Li4RaSb2 (R-3m, #166), +1% biaxial strain in the (0001) plane / PBEsol / lowest optical-branch frequency at the BZ center (negative for an imaginary mode) 58.59 cm^-1